Am2O2Br (C2/m); DFT (r2SCAN); net moment: 2.6 μB/atom
FeI2F2 (Cmmm); r2SCAN+U+rVV10; net moment: 0.0 μB/atom
TlFe3F9 (Amm2); r2SCAN+U; net moment: 0.0 μB/atom
rubidium chromium molybdenum nitride Rb2CrMoN4 (R3); DFT (r2SCAN); net moment: 0.0 μB/atom
Zr10CrSb5 (I422); DFT (r2SCAN); net moment: 0.0 μB/atom
lithium lead copper fluoride Li2PbCuF8 (Cmmm); r2SCAN+U; net moment: 0.0 μB/atom
Sc-Zr-Co-Al compound ScZrCo2Al (Imm2); DFT (r2SCAN); net moment: 0.0 μB/atom
barium silver chromium telluride BaAgCrTe3 (P2_1/m); r2SCAN+rVV10; net moment: 0.0 μB/atom
AmBO3 (Pnma); DFT (r2SCAN); net moment: 0.0 μB/atom
RbFeSe2 (C2/c); r2SCAN+rVV10; net moment: 0.0 μB/atom
Li3LaCe2S6 (C2/m); DFT (r2SCAN); net moment: 0.2 μB/atom
TlGeVCl6 (P312); r2SCAN+U+rVV10; net moment: 0.2 μB/atom